Compound & Case & Theory & Remark & Initial-state N 1s binding-energy shift from the perfect crystal (one atom 1.2 Å from the defect's centre) [eV] & Initial-state N 1s binding-energy shift from the perfect crystal (one atom 2.4 Å from the defect's centre) [eV] & Initial-state N 1s binding-energy shift from the perfect crystal (mean over 2 atoms 2.8 Å from the defect's centre, the lower in value of 2 sorts there) [eV] & Initial-state N 1s binding-energy shift from the perfect crystal (mean over 2 atoms 2.8 Å from the defect's centre, the higher in value of 2 sorts there) [eV] & Initial-state N 1s binding-energy shift from the perfect crystal (one atom 3.6 Å from the defect's centre) [eV] & Initial-state N 1s binding-energy shift from the perfect crystal (mean over 2 atoms 3.7 Å from the defect's centre) [eV] \\
\hline
aluminium nitride (AlN) & B-Ge pair (B_Al–Ge_Al), net charge -1 e & r²SCAN & such values missed their lab check & -1.46 & -1.81 & -0.21 & -0.11 & -0.49 & -0.70 \\